Calculated properties

Compound	System	Method	Remark	Net spin moment of the cell [μB]	Largest spin moment on one atom [μB]
orthorhombic barium titanate	point defect Ce_Ba, on 1 of 6 sublattice sites	OFR2	doubtful: the moment doesn't fit the electron count, so bands are partly filled on this k-mesh	1.191	0.864